crystal & system & method & result \\
\hline
interstitial B at the Σ3 (111)[1-10] symmetric tilt grain boundary in bcc Mo & one B atom per 0.17 nm² of boundary, pulled along its normal at 0 K with the lateral lattice held, 30-site bicrystal 4.5 Å across at its narrowest with boundaries 14 Å apart, strain counted from the clean bicrystal's length, tension positive & r2SCAN & normal stress under 0% tensile strain -11.6 GPa; normal stress under 3% tensile strain 2.0 GPa; normal stress under 6% tensile strain 13.0 GPa; normal stress under 9% tensile strain 21.5 GPa; normal stress under 12% tensile strain 27.0 GPa; normal stress under 15% tensile strain 30.9 GPa \\
perfect crystal of fcc Cu & tension normal to (113) at 0 K, lateral lattice fixed, no shear, smallest cell so no slip is possible, tensile stress positive & r2SCAN & normal stress under 30% tensile strain 23.0 GPa; normal stress under 33% tensile strain 22.9 GPa; normal stress under 36% tensile strain 22.7 GPa \\